First-principles data

According to r²SCAN+U, CuNOF$_4$ (Cc, No. 9) has a bulk modulus B$_0$ of 41 GPa.
At the r²SCAN+rVV10 level, PtSn3O5 (P21/c) shows a volume of 13 Å^3/atom.
According to r²SCAN+U, Ga$_2$Mo$_4$O$_9$ (P$\bar{3}$c1, No. 165) has a maximum local magnetic moment of 1.73 μB, a spontaneous magnetization of 0.00 T and an energy gain of the FM state over the most stable alternative spin configuration of -266 meV per magnetic atom.
According to r2SCAN, BaTiAs$_2$ (P2$_1$/m, No. 11) has a magnetic moment of 0.0 μB/atom.